When the reaction cyclo[C(CH2CH3)(O)CHCHCHCHCH]* + O* → cyclo[C(CH2CH3)(O)CHCCHCHCH]* + OH* on Ru(0001) is calculated with rev-vdW-DF2 (remark: not checked against measurements), the energy change of the surface reaction, each species adsorbed on its own is 1.03 eV.

When the etch step (*Si)2(*SiBr)SiBr → the surface without it + SiBr2(g) (SiBr2 leaving, with its neighbour's Br) on Br-terminated Si(100)-(2×1), one Br per dimer atom (1.18 nm² cell) is calculated with RPBE//r2SCAN+rVV10 (remark: not checked against measurements), the ΔE to separated products, best site found is 3.73 eV.

We ran ωB97M-V//r2SCAN+rVV10 with a CCSD(T) cluster correction on the reaction OMe* + BuSH → SBu* + MeOH (BuSH = butanethiol) on α-cristobalite SiO2(101) with a surface OCH3 density of 4.9 nm⁻² (1.63 nm² cell) (remark: not checked against measurements) and found that its reaction energy from the separated reactants to the adsorbed products is -0.03 eV, its net reaction energy with reactants and products at infinite separation is 0.39 eV and its energy required to desorb the gaseous product is 0.42 eV.

When the bond scission of adsorbed CH2CCH that gives CHCCH* and H* on rhodium (211) is calculated with rev-vdW-DF2 (remark: not checked against measurements), the energy change of the surface reaction, each species adsorbed on its own is -0.14 eV.